DFT results

formula  symmetry  experiment  theory  result
Tl2AgFeBr6  I4/m  -  r2SCAN+rVV10  density 6.10 g/cc; cohesive energy per atom 2.92 eV/atom
orthorhombic Li₂MgGeSe₄  Pmn2₁  Li2MgGeSe4 (orthorhombic): density = 3.686 g/cm³ (single crystal, 153 K, calculated from X-ray cell)  GGA-PBE  density 3.56 g/cc; E_hull (compound itself excluded from the hull) -10 meV/atom; cohesive energy per atom 3.29 eV/atom